First-principles data

the reaction NH3* + F* → NH2* + HF* on Rh(211) was studied in harmonic transition-state theory on optB88-vdW//rev-vdW-DF2 (remark: the same calculation in rev-vdW-DF2 missed its lab check on barriers; a lower minimum lies just before the saddle), where its log10 of the forward reaction rate per site in s⁻¹ at unit coverages and 200 °C equals 4.9, its log10 of the forward reaction rate per site in s⁻¹ at unit coverages and 300 °C equals 6.1 and its log10 of the forward reaction rate per site in s⁻¹ at unit coverages and 400 °C equals 7.0.